Relaxed structures from a DFT study of these cases:
- an O vacancy with added 2 F near the interface of HfO2/SiO2 on Si(001) (model 2)
- an O vacancy near the interface of HfO2/SiO2 on Si(001) (model 2)

They can include metastable forms and reference structures, such as a clean host or a free molecule. Learned potentials proposed many of the starting structures, and made any amorphous part.

A periodic cell (F2H4Hf33O129Si122, charge +1, net moment 1 μB), relaxed in r2SCAN:
290
Lattice="10.8885 0 0 0 10.8885 0 -0.2638 -0.329 39.0348" pbc="T T T"
O 7.932 8.015 0.22
O 2.728 8.104 0.269
O 2.648 2.608 0.374
Si 7.351 1.658 0.615
Si 1.644 6.919 0.577
Si 9.009 9.205 0.551
Si 1.558 1.448 0.727
Si 8.964 3.477 0.71
Si 6.816 6.905 0.672
Si 3.831 9.226 0.737
Si 3.732 3.746 0.794
Si 10.766 8.051 1.745
Si 5.455 2.55 1.859
Si 8.012 5.267 1.917
Si 10.753 2.567 1.963
Si 8.079 10.795 2.046
Si 2.604 5.349 2.079
Si 5.349 8.066 2.09
Si 2.656 10.76 2.051
Si 9.444 6.673 3.205
Si 4.076 1.243 3.315
Si 1.19 3.978 3.346
Si 6.673 3.951 3.328
Si 1.199 9.375 3.27
Si 9.496 1.188 3.396
Si 4 6.67 3.414
Si 6.685 9.471 3.399
Si 8.098 8.04 4.649
Si 2.646 2.614 4.655
Si 8.073 2.592 4.683
Si 5.346 5.289 4.746
Si 10.745 5.352 4.698
Si 2.582 8.052 4.688
Si 10.819 10.716 4.744
Si 5.336 10.797 4.777
Si 1.302 1.234 6.036
Si 6.725 6.686 6.036
Si 6.719 1.265 6.09
Si 3.965 3.957 6.09
Si 9.404 3.969 6.052
Si 1.241 6.692 6.06
Si 3.946 9.412 6.065
Si 9.427 9.38 6.079
Si 10.803 2.601 7.387
Si 2.604 5.341 7.44
Si 8.06 5.332 7.43
Si 5.334 8.039 7.401
Si 2.617 10.775 7.449
Si 8.065 10.764 7.439
Si 5.354 2.618 7.459
Si 10.787 8.035 7.459
Si 3.984 1.247 8.79
Si 9.443 1.253 8.77
Si 1.235 3.973 8.777
Si 6.707 4.001 8.818
Si 3.97 6.712 8.802
Si 9.417 6.672 8.803
Si 1.261 9.408 8.813
Si 6.694 9.384 8.777
Si 2.617 2.631 10.126
Si 5.33 10.746 10.128
Si 8.123 2.65 10.152
Si 10.767 5.317 10.175
Si 5.335 5.369 10.178
Si 8.051 8.025 10.165
Si 2.616 8.063 10.215
Si 10.761 10.755 10.154
Si 6.735 1.236 11.392
Si 1.241 1.263 11.444
Si 3.948 4.013 11.498
Si 1.209 6.679 11.547
Si 9.417 9.368 11.527
Si 9.446 4.001 11.613
Si 6.703 6.699 11.578
Si 3.996 9.438 11.57
Si 5.373 2.588 12.706
Si 8.042 -0.104 12.8
Si 2.565 -0.047 12.845
Si -0.019 2.595 12.903
Si 2.574 5.343 12.92
Si 8.03 5.335 13.005
Si 10.72 7.995 12.968
Si 5.381 8.095 12.961
Si 9.448 1.194 14.126
Si 3.961 1.39 14.094
Si 6.606 3.861 14.214
Si 1.247 9.434 14.197
Si 3.945 6.738 14.254
Si 6.721 9.566 14.301
Si 1.338 3.877 14.366
Si 9.314 6.705 14.473
Si 4.937 4.981 15.402
Si 8.139 2.55 15.484
Si 3.384 3.2 15.514
Si 2.866 8.407 15.549
Si 10.61 10.608 15.515
Si 5.021 10.756 15.491
Si -0.01 5.314 15.61
Si 8.262 8.522 15.743
O 4.035 9.506 15.741
F 9.097 3.826 15.754
O 1.187 6.397 15.939
O 9.511 9.523 16.091
H 0.338 0.41 16.678
H 5.342 5.271 16.806
O 7.947 1.87 16.936
O 5.15 0.552 16.965
O 3.782 2.784 17.071
F 10.635 4.832 17.127
O 2.387 8.186 17.105
O 7.489 8.377 17.189
Si 1.437 6.921 17.451
Si 4.657 1.746 17.962
O 0.027 7.374 18.09
O 2.208 5.798 18.345
O 7.516 -0.154 18.546
Si 7.57 1.476 18.48
Si 7.586 9.127 18.641
O 6.073 2.134 18.687
O 3.578 1.43 19.144
O 4.083 7.326 19.133
O 8.96 8.654 19.344
O 4.213 9.903 19.394
O 8.672 2.041 19.513
Si 10.371 7.876 19.531
O 6.411 8.523 19.602
Si 3.11 6.136 19.652
Si 4.822 8.507 19.928
Si 3.648 0.262 20.233
O 4.118 5.012 20.2
O 0.625 8.72 20.231
O 9.95 6.571 20.46
O 10.508 3.76 20.558
O 6.721 5.763 20.702
Si 9.681 2.361 20.785
O 2.044 6.525 20.839
O 10.744 1.094 20.935
O 2.237 10.706 20.939
Si 5.378 5.041 21.236
O 4.587 0.647 21.473
O 4.261 8.367 21.459
Hf 8.231 6.677 21.599
O 5.584 3.504 21.651
Hf 1.959 8.461 21.71
O 6.988 10.439 21.725
Hf 0.237 5.229 21.798
Si 1.011 0.495 21.891
O 8.805 2.385 22.157
O 9.097 8.601 22.193
Si 5.692 0.187 22.518
O 6.815 7.906 22.613
O 9.16 5.428 22.713
O 5.04 5.707 22.745
Si 7.698 9.305 22.659
O 0.663 9.968 22.659
O 1.631 1.557 22.892
O 0.567 7.31 22.93
O -0.024 3.739 23.08
O 2.038 4.993 23.093
O 6.08 1.461 23.454
O 2.91 8.155 23.523
Hf 5.404 3.502 23.59
Hf 4.916 7.674 23.607
O 5.389 9.947 23.677
Hf 9.104 3.274 23.905
Hf 10.36 8.816 24.013
Hf 1.612 3.162 24.101
O 8.126 9.982 24.068
O 3.681 2.766 24.287
O 7.198 3.95 24.251
Hf 1.96 6.516 24.452
O 8.951 7.667 24.955
Hf 6.684 0.339 25.22
O 8.266 1.812 25.247
O -0.131 2.366 25.177
O 3.818 6.487 25.155
O 0.662 5.181 25.345
O 6.141 7.468 25.261
O 0.064 10.205 25.396
O 0.652 7.783 25.585
O 5.221 4.322 25.839
O 9.097 4.44 25.886
O 5.832 1.902 26.136
O 2.044 3.282 26.121
Hf 9.975 6.294 26.109
Hf 9.811 0.786 26.264
Hf 3.925 2.689 26.392
Hf 7.173 3.554 26.381
Hf 7.509 8.507 26.417
O 5.71 9.987 26.434
O 8.219 10.435 26.532
Hf 5.167 6.244 26.741
Hf 0.222 3.663 27.003
Hf 1.205 9.378 27.137
O 3.342 0.915 27.24
O 3.102 8.733 27.215
O 6.843 5.189 27.514
O 8.965 7.504 27.463
O 9.73 2.279 27.659
O 6.275 7.724 27.819
O 0.073 0.013 27.865
O -0.184 5.495 27.852
Hf 4.495 10.076 28.119
O 3.829 6.152 28.239
O 7.237 2.755 28.29
O 3.874 3.447 28.299
O 1.113 2.681 28.511
O 0.744 7.962 28.453
O 6.47 10.076 29.063
Hf 2.891 1.835 29.15
O 2.323 10 29.185
Hf 9.926 7.073 29.279
Hf 2.721 7.673 29.258
O 4.605 0.791 29.425
Hf 10.512 1.336 29.424
Hf 7.165 4.451 29.505
O 8.612 0.728 29.635
Hf 6.599 1.232 29.56
O 4.46 8.566 29.634
O 8.874 5.393 29.735
Hf 6.41 8.085 29.854
Hf 4.128 4.738 29.985
O 5.932 5.992 29.98
O 8.551 8.383 30.057
O 5.644 3.16 30.249
O 1.5 1.209 30.474
O 2.717 5.998 30.521
O 2.896 3.234 30.789
O 10.502 10.432 30.787
O 10.492 2.807 31.017
O -0.167 6.388 30.992
O 1.806 8.181 31.075
Hf 1.632 10.15 31.168
Hf 8.524 10.269 31.223
O 7.841 3.761 31.36
O 6.99 1.068 31.501
Hf 9.692 4.668 31.558
O 6.781 9.139 31.66
Hf 1.382 2.689 32
O 4.942 4.72 32.13
O 3.373 10.342 32.059
Hf 1.541 6.489 32.243
Hf 6.127 2.842 32.301
O 0.794 4.541 32.487
O 5.343 7.41 32.62
O 1.128 0.721 32.906
O 4.65 1.607 32.858
Si 6.174 8.717 33.115
Si 4.726 5.982 33.158
O 8.854 10.322 33.205
Si 4.185 0.124 33.268
O 9.005 5.346 33.273
O 3.158 6.198 33.377
O 0.56 7.576 33.579
O 5.327 9.948 33.735
O 6.548 3.295 34.177
O 7.391 8.413 34.158
Si 1.674 0.905 34.418
O 1.603 2.602 34.388
O 5.599 5.74 34.491
O 3.157 0.32 34.556
Si 8.539 9.52 34.573
Si 9.242 5.125 34.84
O 10.197 3.798 35.011
Si 0.019 7.631 35.079
Si 6.396 4.521 35.19
O 9.898 8.894 35.224
Si 0.814 3.557 35.517
O 10.028 6.347 35.523
O 0.756 0.391 35.641
O 7.877 4.952 35.681
O 1.64 4.897 35.763
O 7.9 10.398 35.808
O 1.317 7.547 36.097
O 5.499 4.256 36.519
Si 1.929 6.177 36.722
O 0.749 2.666 36.871
O 3.547 6.202 36.926
Si 0.236 1.132 36.99
O 9.522 1.094 37.104
Si 8.345 -0.009 37.273
Si 4.684 5.203 37.529
O 7.119 0.693 38.111
O 1.159 5.9 38.152
O 8.976 9.663 38.177
O 0.848 0.465 38.333
H 9.085 3.547 38.367
O 5.744 6.084 38.389
O 3.924 4.15 38.478
H 4.199 9.495 38.568

A periodic cell (F2H4Hf33O129Si122, charge +1, net moment 1 μB), relaxed in r2SCAN:
290
Lattice="10.8885 0 0 0 10.8885 0 -0.2638 -0.329 39.0348" pbc="T T T"
O 7.944 7.998 0.182
O 2.736 8.083 0.232
O 2.659 2.584 0.338
Si 1.65 6.902 0.545
Si 9.015 9.191 0.517
Si 7.349 1.643 0.591
Si 6.827 6.891 0.637
Si 1.564 1.431 0.7
Si 8.968 3.458 0.672
Si 3.84 9.206 0.694
Si 3.737 3.727 0.761
Si 10.773 8.036 1.703
Si 5.46 2.534 1.827
Si 10.76 2.551 1.925
Si 8.021 5.249 1.877
Si 2.611 5.329 2.041
Si 5.358 8.049 2.049
Si 2.667 10.738 2.01
Si 8.086 10.778 2.012
Si 9.455 6.653 3.159
Si 1.21 9.353 3.226
Si 4.086 1.218 3.275
Si 6.687 3.933 3.289
Si 1.2 3.957 3.304
Si 9.508 1.168 3.355
Si 4.013 6.647 3.369
Si 6.694 9.449 3.359
Si 2.656 2.59 4.608
Si 8.088 2.572 4.64
Si 10.756 5.333 4.646
Si 2.593 8.026 4.638
Si 8.108 8.017 4.602
Si 5.358 5.268 4.702
Si 10.833 10.694 4.699
Si 5.344 10.771 4.734
Si 1.317 1.209 5.99
Si 6.733 1.239 6.036
Si 3.978 3.93 6.039
Si 9.425 3.951 6.002
Si 1.254 6.665 6.006
Si 6.739 6.663 5.989
Si 3.954 9.38 6.016
Si 9.439 9.356 6.027
Si 10.822 2.582 7.335
Si 5.369 2.588 7.402
Si 2.616 5.312 7.382
Si 8.081 5.311 7.376
Si 5.344 8.01 7.351
Si 10.802 8.008 7.398
Si 2.629 10.744 7.398
Si 8.075 10.739 7.383
Si 4.009 1.207 8.73
Si 9.453 1.236 8.703
Si 1.265 3.941 8.73
Si 3.981 6.673 8.744
Si 9.434 6.654 8.747
Si 6.702 9.361 8.72
Si 6.735 3.966 8.75
Si 1.267 9.376 8.754
Si 2.656 2.585 10.069
Si 8.133 2.614 10.102
Si 5.36 5.321 10.099
Si 10.786 5.292 10.107
Si 2.629 8.032 10.146
Si 8.065 8.014 10.103
Si 5.352 10.722 10.088
Si 10.758 10.733 10.076
Si 1.26 1.211 11.356
Si 6.757 1.204 11.371
Si 4.037 3.925 11.436
Si 9.464 3.971 11.541
Si 1.224 6.654 11.47
Si 6.712 6.667 11.483
Si 4.009 9.403 11.508
Si 9.388 9.398 11.468
Si 2.576 -0.081 12.778
Si 8.027 -0.108 12.834
Si -0.008 2.53 12.801
Si 5.437 2.522 12.75
Si 2.65 5.274 12.764
Si 10.704 8.025 12.841
Si 8.015 5.3 12.907
Si 5.417 8.063 12.88
Si 9.482 1.207 14.129
Si 3.974 1.283 14.09
Si 4.007 6.666 14.116
Si 1.263 9.405 14.122
Si 1.418 3.786 14.18
Si 6.703 3.838 14.241
Si 9.238 6.745 14.306
Si 6.66 9.525 14.314
F 1.184 6.619 14.688
Si 0.114 5.44 15.135
Si 4.96 4.938 15.343
Si 3.411 3.139 15.454
Si 2.8 8.198 15.451
Si 10.642 10.568 15.466
Si 8.304 2.629 15.561
Si 4.88 10.581 15.559
Si 8.251 8.504 15.717
O 3.889 9.336 15.918
F 9.32 3.825 15.984
O 9.524 9.485 16.015
H 0.375 0.328 16.652
O 0.439 5.4 16.714
H 5.29 5.27 16.758
O 2.155 7.564 16.812
O 5.063 0.45 16.993
O 7.999 1.867 16.953
O 3.787 2.737 17.021
O 7.533 8.352 17.189
Si 1.201 6.512 17.593
Si 4.634 1.705 17.948
O -0.003 7.35 18.253
Si 7.579 1.46 18.484
O 7.52 10.717 18.533
O 6.067 2.095 18.638
O 2.124 5.621 18.584
Si 7.559 9.105 18.645
O 3.894 7.425 19.129
O 3.568 1.484 19.167
O 8.898 8.643 19.422
O 4.176 9.966 19.428
O 6.322 8.514 19.534
O 8.644 2.036 19.554
Si 10.324 7.905 19.653
Si 3.068 6.18 19.763
Si 4.75 8.543 19.922
Si 3.623 0.324 20.27
O 4.171 5.15 20.291
O 0.566 8.776 20.336
O 10.452 3.82 20.583
O 9.928 6.6 20.598
Si 9.642 2.41 20.828
O 6.781 5.794 20.804
O 2.211 -0.125 20.971
O 10.724 1.161 21.009
O 2.013 6.572 20.956
Si 5.415 5.109 21.327
O 4.567 0.693 21.512
O 4.25 8.386 21.473
O 5.572 3.559 21.709
O 6.969 10.464 21.723
Hf 8.249 6.689 21.767
Hf 1.94 8.518 21.775
Si 1.001 0.551 21.944
Hf 0.245 5.246 21.859
O 8.76 2.456 22.195
O 9.105 8.634 22.235
Si 5.689 0.223 22.536
O 6.824 7.967 22.68
Si 7.713 9.366 22.675
O 0.655 10.028 22.72
O 5.076 5.767 22.829
O 1.664 1.586 22.943
O 9.209 5.433 22.871
O 0.56 7.371 23.01
O 0.006 3.697 23.07
O 2.035 5.033 23.155
O 6.099 1.492 23.47
Hf 5.411 3.506 23.648
O 2.915 8.208 23.575
Hf 4.918 7.72 23.66
O 5.402 9.993 23.71
Hf 9.125 3.331 23.943
O 8.176 10.088 24.049
Hf 1.63 3.197 24.143
Hf 10.353 8.882 24.072
O 3.683 2.77 24.326
O 7.204 3.989 24.292
Hf 1.948 6.571 24.507
O 8.934 7.739 25.009
Hf 6.702 0.366 25.236
O -0.118 2.416 25.226
O 3.812 6.529 25.198
O 8.272 1.855 25.279
O 6.144 7.492 25.315
O 0.632 5.227 25.364
O 0.091 10.266 25.444
O 0.644 7.835 25.653
O 5.213 4.328 25.876
O 9.096 4.476 25.94
Hf 9.955 6.34 26.141
O 5.836 1.917 26.153
O 2.059 3.357 26.161
Hf 9.811 0.832 26.297
Hf 3.913 2.669 26.436
Hf 7.175 3.576 26.41
Hf 7.471 8.537 26.502
O 5.726 10 26.459
O 8.225 10.458 26.542
Hf 5.159 6.241 26.769
Hf 0.23 3.711 27.038
O 3.305 0.872 27.198
Hf 1.222 9.448 27.182
O 3.097 8.704 27.294
O 6.847 5.212 27.542
O 8.938 7.524 27.515
O 9.723 2.328 27.692
O 0.047 0.049 27.904
O -0.159 5.559 27.882
O 6.216 7.738 27.88
Hf 4.514 10.05 28.148
O 7.237 2.772 28.314
O 3.854 3.363 28.344
O 3.809 6.088 28.25
O 1.113 2.685 28.527
O 0.746 8.05 28.517
O 6.46 10.05 29.107
Hf 2.825 1.705 29.152
Hf 2.722 7.597 29.247
O 2.35 10.206 29.182
Hf 9.92 7.109 29.311
O 4.631 0.808 29.379
Hf 10.473 1.37 29.45
Hf 7.161 4.467 29.533
O 8.598 0.707 29.62
Hf 6.601 1.242 29.566
O 4.409 8.554 29.679
O 8.874 5.414 29.751
Hf 6.358 8.057 29.934
Hf 4.098 4.646 30.004
O 5.894 5.968 30.005
O 8.503 8.359 30.111
O 5.659 3.145 30.274
O 1.416 1.224 30.517
O 2.685 5.94 30.515
O 2.895 3.153 30.823
O 10.481 10.397 30.79
O 10.456 2.836 31.04
O -0.172 6.429 31.019
O 1.856 8.191 31.056
Hf 1.612 10.16 31.174
Hf 8.503 10.258 31.221
O 7.838 3.793 31.388
O 7.013 1.078 31.504
Hf 9.686 4.703 31.578
O 6.736 9.187 31.686
Hf 1.352 2.691 32.021
O 3.36 10.401 32.047
O 4.919 4.675 32.153
Hf 1.552 6.506 32.242
Hf 6.147 2.828 32.324
O 0.797 4.563 32.491
O 5.4 7.365 32.558
O 1.093 0.701 32.911
O 4.721 1.569 32.941
Si 4.739 5.967 33.144
Si 6.161 8.696 33.127
O 8.85 10.311 33.199
Si 4.176 0.104 33.297
O 9 5.387 33.289
O 3.181 6.239 33.364
O 0.575 7.605 33.575
O 5.25 9.862 33.773
O 6.607 3.314 34.18
O 7.388 8.402 34.158
Si 1.645 0.89 34.418
O 1.579 2.59 34.377
O 5.611 5.749 34.482
O 3.125 0.306 34.565
Si 8.539 9.512 34.566
Si 9.246 5.147 34.852
O 10.185 3.807 35.006
Si 0.034 7.644 35.075
Si 6.418 4.537 35.188
O 9.897 8.893 35.223
Si 0.803 3.557 35.507
O 10.057 6.354 35.529
O 0.72 0.385 35.634
O 1.644 4.892 35.734
O 7.883 4.993 35.701
O 7.894 10.399 35.788
O 1.338 7.553 36.086
O 5.503 4.244 36.496
Si 1.937 6.171 36.698
O 0.738 2.664 36.86
O 3.554 6.19 36.899
Si 0.215 1.133 36.983
O 9.502 1.103 37.102
Si 8.335 -0.013 37.255
Si 4.687 5.191 37.505
O 7.1 0.675 38.088
O 1.162 5.881 38.121
O 8.976 9.656 38.145
O 0.837 0.452 38.311
H 9.085 3.532 38.329
O 3.926 4.136 38.448
O 5.749 6.074 38.358
H 4.206 9.471 38.523

A periodic cell (F2H4Hf33O129Si122), relaxed in r2SCAN:
290
Lattice="10.8885 0 0 0 10.8885 0 -0.2638 -0.329 39.0348" pbc="T T T"
O 7.942 8.01 0.21
O 2.738 8.095 0.265
O 2.654 2.603 0.366
Si 7.356 1.651 0.638
Si 1.651 6.915 0.599
Si 9.018 9.197 0.568
Si 1.566 1.447 0.744
Si 8.968 3.466 0.732
Si 6.829 6.903 0.687
Si 3.739 3.738 0.808
Si 3.837 9.217 0.755
Si 10.773 8.046 1.746
Si 5.459 2.549 1.86
Si 8.019 5.264 1.924
Si 10.763 2.558 1.972
Si 8.088 10.785 2.05
Si 2.614 5.34 2.082
Si 5.36 8.059 2.096
Si 2.663 10.755 2.056
Si 9.454 6.669 3.217
Si 4.084 1.239 3.327
Si 6.681 3.945 3.337
Si 1.208 9.368 3.28
Si 9.506 1.179 3.406
Si 1.198 3.974 3.359
Si 4.011 6.662 3.423
Si 6.691 9.467 3.412
Si 8.105 8.038 4.648
Si 2.655 2.61 4.655
Si 8.083 2.584 4.681
Si 5.355 5.283 4.749
Si 10.753 5.347 4.701
Si 2.592 8.043 4.686
Si 10.83 10.709 4.748
Si 5.342 10.791 4.779
Si 1.314 1.228 6.042
Si 6.737 6.681 6.041
Si 6.729 1.259 6.095
Si 3.974 3.95 6.097
Si 9.412 3.962 6.057
Si 1.252 6.687 6.067
Si 3.953 9.404 6.071
Si 9.436 9.373 6.086
Si 10.813 2.595 7.383
Si 2.614 5.336 7.438
Si 8.069 5.326 7.428
Si 5.343 8.033 7.398
Si 2.627 10.769 7.448
Si 8.073 10.759 7.436
Si 5.365 2.611 7.456
Si 10.798 8.03 7.456
Si 3.995 1.241 8.792
Si 9.453 1.246 8.771
Si 1.246 3.966 8.778
Si 6.715 3.996 8.82
Si 3.981 6.707 8.804
Si 9.428 6.666 8.803
Si 1.27 9.403 8.816
Si 6.703 9.378 8.779
Si 2.628 2.625 10.121
Si 8.133 2.646 10.146
Si 5.34 10.739 10.125
Si 10.77 10.75 10.148
Si 10.778 5.312 10.169
Si 5.344 5.363 10.174
Si 8.064 8.019 10.158
Si 2.627 8.058 10.21
Si 6.748 1.229 11.389
Si 1.252 1.255 11.443
Si 3.96 4.004 11.499
Si 1.221 6.671 11.545
Si 9.429 9.361 11.527
Si 9.459 3.995 11.611
Si 6.715 6.694 11.575
Si 4.007 9.432 11.571
Si 5.386 2.58 12.699
Si 2.576 -0.053 12.838
Si 8.055 10.778 12.79
Si -0.008 2.59 12.894
Si 2.586 5.336 12.915
Si 8.041 5.329 12.996
Si 10.735 7.991 12.961
Si 5.396 8.089 12.953
Si 9.459 1.188 14.121
Si 3.972 1.385 14.092
Si 6.617 3.853 14.21
Si 3.959 6.734 14.249
Si 1.262 9.428 14.199
Si 6.734 9.563 14.299
Si 1.343 3.873 14.364
Si 9.323 6.701 14.466
Si 4.944 4.971 15.392
Si 8.151 2.544 15.474
Si 3.389 3.195 15.5
Si 2.888 8.405 15.538
Si 10.619 10.602 15.506
Si 5.037 10.752 15.478
Si -0.006 5.311 15.598
Si 8.276 8.518 15.731
F 9.108 3.816 15.775
O 4.053 9.505 15.759
O 1.197 6.393 15.931
O 9.521 9.519 16.101
H 0.345 0.405 16.672
H 5.346 5.255 16.799
O 7.959 1.862 16.933
O 5.175 0.545 16.963
O 3.792 2.78 17.067
F 10.639 4.853 17.129
O 2.414 8.172 17.103
O 7.507 8.371 17.191
Si 1.451 6.92 17.433
Si 4.671 1.742 17.944
O 0.047 7.393 18.082
O 2.202 5.796 18.351
Si 7.579 1.473 18.47
Si 7.597 9.121 18.634
O 7.54 10.73 18.563
O 6.083 2.126 18.69
O 3.593 1.425 19.136
O 4.1 7.309 19.139
O 8.953 8.624 19.371
O 4.207 9.889 19.394
O 8.676 2.044 19.515
Si 10.389 7.88 19.519
Si 3.111 6.13 19.647
O 6.419 8.527 19.606
Si 4.831 8.5 19.924
Si 3.66 0.261 20.223
O 4.109 5 20.209
O 0.627 8.73 20.239
O 9.981 6.567 20.447
O 10.526 3.744 20.574
O 6.714 5.768 20.689
Si 9.688 2.347 20.779
O 2.053 6.53 20.842
O -0.139 1.078 20.926
O 2.252 10.71 20.945
Si 5.38 5.038 21.23
O 4.602 0.644 21.464
Hf 8.236 6.7 21.548
O 4.27 8.363 21.459
O 5.598 3.504 21.653
Hf 1.973 8.463 21.702
O 7.006 10.449 21.748
Hf 0.235 5.235 21.789
Si 1.018 0.493 21.887
O 8.826 2.368 22.163
O 9.105 8.613 22.213
Si 5.695 0.19 22.522
O 6.819 7.904 22.601
O 9.144 5.448 22.669
O 5.045 5.701 22.744
Si 7.698 9.302 22.675
O 0.679 9.971 22.667
O 1.62 1.574 22.883
O 0.577 7.309 22.932
O -0.037 3.78 23.113
O 2.047 4.99 23.093
O 6.07 1.464 23.466
O 2.917 8.154 23.521
Hf 5.403 3.518 23.59
Hf 4.922 7.677 23.599
O 5.38 9.946 23.674
Hf 9.099 3.262 23.907
Hf 10.379 8.805 24.009
Hf 1.608 3.168 24.103
O 8.096 9.956 24.106
O 3.682 2.779 24.29
O 7.201 3.948 24.255
Hf 1.972 6.514 24.448
O 8.969 7.657 24.952
Hf 6.675 0.342 25.23
O -0.134 2.36 25.177
O 3.829 6.49 25.154
O 8.265 1.809 25.254
O 6.15 7.474 25.254
O 0.685 5.181 25.362
O 0.06 10.199 25.401
O 0.667 7.782 25.586
O 5.227 4.329 25.843
O 9.106 4.441 25.885
O 2.041 3.263 26.125
Hf 9.991 6.292 26.113
O 5.834 1.907 26.153
Hf 9.812 0.784 26.272
Hf 3.928 2.698 26.396
Hf 7.177 3.557 26.384
Hf 7.53 8.511 26.399
O 5.704 9.99 26.437
O 8.215 10.444 26.552
Hf 5.18 6.255 26.74
Hf 0.225 3.66 27.008
Hf 1.208 9.377 27.138
O 3.349 0.926 27.249
O 3.107 8.745 27.213
O 6.853 5.194 27.514
O 8.983 7.514 27.457
O 9.736 2.278 27.664
O 6.3 7.731 27.811
O 0.081 0.015 27.869
O -0.182 5.49 27.86
Hf 4.496 10.089 28.124
O 3.841 6.165 28.237
O 7.247 2.761 28.293
O 3.876 3.462 28.3
O 1.116 2.687 28.521
O 0.753 7.961 28.453
O 6.471 10.088 29.063
Hf 2.9 1.851 29.159
O 2.331 9.998 29.192
Hf 9.932 7.079 29.283
Hf 2.728 7.683 29.262
O 4.61 0.801 29.434
Hf 10.521 1.337 29.433
Hf 7.171 4.457 29.507
O 8.621 0.735 29.642
Hf 6.608 1.239 29.565
O 4.472 8.571 29.63
O 8.877 5.404 29.74
Hf 6.425 8.097 29.846
Hf 4.137 4.75 29.988
O 5.941 6.003 29.977
O 8.563 8.393 30.054
O 5.651 3.168 30.248
O 1.514 1.212 30.481
O 2.723 6.006 30.518
O 2.903 3.245 30.794
O 10.51 10.44 30.793
O 10.5 2.805 31.027
O -0.157 6.393 30.991
O 1.814 8.187 31.079
Hf 1.641 10.156 31.18
Hf 8.531 10.282 31.24
O 7.85 3.761 31.356
O 6.999 1.072 31.505
Hf 9.702 4.673 31.561
O 6.793 9.143 31.657
Hf 1.392 2.692 32.012
O 4.955 4.731 32.126
O 3.386 10.342 32.061
Hf 6.134 2.853 32.305
Hf 1.549 6.495 32.251
O 0.803 4.547 32.483
O 5.351 7.421 32.619
O 4.655 1.615 32.845
O 1.142 0.721 32.911
Si 6.188 8.724 33.116
Si 4.74 5.992 33.159
O 8.857 10.331 33.215
Si 4.197 0.132 33.267
O 9.011 5.349 33.268
O 3.171 6.203 33.37
O 0.571 7.58 33.582
O 5.344 9.96 33.729
O 6.546 3.303 34.176
O 7.404 8.417 34.155
Si 1.686 0.911 34.428
O 1.61 2.608 34.383
O 5.617 5.749 34.486
O 3.173 0.331 34.553
Si 8.548 9.526 34.59
Si 9.25 5.126 34.839
O 10.208 3.803 34.998
Si 0.032 7.634 35.087
Si 6.399 4.527 35.2
O 9.914 8.9 35.219
Si 0.82 3.562 35.524
O 10.03 6.353 35.515
O 0.775 0.393 35.647
O 7.885 4.95 35.675
O 1.641 4.905 35.764
O 7.904 10.391 35.822
O 1.328 7.544 36.099
O 5.498 4.262 36.517
Si 1.938 6.176 36.744
O 0.752 2.665 36.867
O 3.557 6.196 36.927
Si 0.243 1.128 37.004
O 9.531 1.085 37.088
Si 8.353 -0.014 37.295
Si 4.69 5.201 37.551
O 7.129 0.696 38.119
O 1.162 5.899 38.16
O 8.989 9.658 38.184
O 0.855 0.466 38.339
H 9.086 3.525 38.383
O 5.757 6.078 38.396
O 3.926 4.141 38.48
H 4.206 9.487 38.586
